[revPBE] TlGaBi₂ [P4/mmm], at 6 GPa (remark: doubtful): DOS near E_F (about ±0.2 eV) = 0.414 states/eV per atom
[GGA-PBEsol] InAlO₃ [P6₃/mmc], on the lattice of InGaO3: Voigt–Reuss–Hill shear modulus = 83.87 GPa, aggregate Young's modulus Y (VRH) = 212.7 GPa, single-crystal elastic constant C11 = 248.0 GPa, single-crystal elastic constant C12 = 104.4 GPa, single-crystal elastic constant C13 = 103.8 GPa